Computed values

According to r2SCAN+rVV10 on rescaled PBEsol geometries, the Al solute atom at the (111) surface of iridium (Ir) [Fm-3m] ((332) vicinal, no reconstruction, step B (close-packed, triangular microfacet), 12.5 Å terraces, 1 Al/8.1 Å of step) (remark: this method missed its lab check) has a step binding energy (most stable step site vs. most stable terrace site, positive if the step is favored) of 0.49 eV, a change in step formation energy per unit length when Al moves from a terrace site to a step site of -60 meV/Å, a log10 enrichment factor of the preferred step site over the preferred terrace site from dilute-limit Boltzmann statistics at 25 °C of 8.3, a log10 enrichment factor of the preferred step site over the preferred terrace site from dilute-limit Boltzmann statistics at 200 °C of 5.2 and a log10 enrichment factor of the preferred step site over the preferred terrace site from dilute-limit Boltzmann statistics at 400 °C of 3.7.